Calculated properties

formula, space group, system, theory, result
NaO4ScZn2, "R3m, rhombohedral", -, hybrid DFT (HSE06), calculated electronic band gap 3.5 eV
As2OSr4, "I4/mmm, tetragonal", ISPIN = 1, r2SCAN+rVV10, D_calc 4.52 g/cc; cohesion energy 4.27 eV atom⁻¹
ClNi2Po2, "P3m1, trigonal", -, DFT (r2SCAN), atomic volume 24 Å³ per atom
half-Heusler LiCdAs, F-43m, -, DFT (r2SCAN), inverse effective dielectric constant (1/ε_∞ − 1/ε_0) for carrier cooling 0.0344